DFT results

A film, in (100) orientation, of Y2Ni2Ge (thickness t ≈ 8 Å (ordered-cell indices), Cu substitution at the outermost Ni sites) was studied in r²SCAN, where its electron work function equals 3.70 eV.

the ε-AuSn2(100) surface (3.5 Å thick layer) was studied in GGA-PBE, where its electron work function equals 4.39 eV.

the CrMn3Te4(10-10) surface (space group P-3m1) (10.7 Å thick layer) was studied in GGA-PBEsol (remark: not the ground state), where its electron work function equals 4.57 eV.

Within HSEsol, the marcasite-type RuSb2(100) surface (space group Pnnm) (15.0 Å thick layer) (remark: doubtful: the step to a band edge, which was taken from another method's bands, may not hold here) is found to have an electron work function of 4.91 eV.